Computed values

ScPt₇ (space group Fm-3m, #225), Ni_Pt (next to 10 Pt and 2 Sc), 1 of 28 replaced; r²SCAN+rVV10; average DOS within approximately ±0.4 eV of the Fermi level 0.912 states/eV per atom
CdCoOS, (100) film, about 11 Å thick (on the ordered crystal's own axes), with Zn for the outermost Cd; DFT-PBEsol (remark: doubtful: the cells may differ in a second way, such as a distortion that only some of them made, so their differences needn't come from the stated change); average DOS within approximately ±0.2 eV of the Fermi level 0.518 states/eV per atom; electron spin polarization in an energy window around E_F -66.14 %; maximum local spin moment 2.174 μB